Formula, Symmetry, Theory, μ_orb of Fe (spins ∥ c) [μ_B], μ_orb of Fe (spins ∥ a) [μ_B]
Fe2WAl, P4/mmm, r2SCAN + spin-orbit coupling, 0.077, 0.083